{"formula": "wurtzite AlN", "sg": "P6₃mc", "case": "(Ca_{Al}–Ca_{Al}) defect complex, charge -1, spin 1/2, about Cs symmetry, nucleus: Ca with 5 N at 2.17 to 2.81 Å, part of the defect, 2.27 Å from the atom with the most spin", "xc": "hybrid DFT (HSE06)", "calcium-43 NQCC [MHz]": -4.00, "EFG asymmetry (Vxx − Vyy)/Vzz": 0.16, "Voronoi atomic spin population ρ [electrons]": 0.011, "Np↑ − Np↓ in the atom's PAW sphere [electrons]": 0.003, "d-projected spin magnetization within the atom's PAW sphere [electrons]": 0.007}
{"formula": "cubic Y₂O₃", "sg": "Ia3̄", "case": "(Al_{Y}–Ca_{Y}) defect complex, charge 0, spin 1/2, on the Y site with 6 O at a mean 2.28 Å and the Y site with 6 O at a mean 2.28 Å, about C1 symmetry, nucleus: Ca with 6 O at 2.33 to 2.55 Å, part of the defect, 2.37 Å from the atom with the most spin", "xc": "DD-PBE0 on HSE06 geometries", "remark": "a lower, rearranged state exists", "calcium-43 NQCC [MHz]": -4.27, "Voronoi atomic spin population ρ [electrons]": -0.004}
{"formula": "wurtzite GaN", "sg": "P63mc", "case": "Ca on Ga's site next to Sc on Ga's site, charge +1, spin 1, about Cs symmetry, nucleus: Ca with 5 N at 2.20 to 2.92 Å, part of the defect, 2.25 Å from the atom with the most spin", "xc": "DD-PBE0 on HSE06 geometries", "calcium-43 NQCC [MHz]": -3.02, "Voronoi atomic spin population ρ [electrons]": 0.083}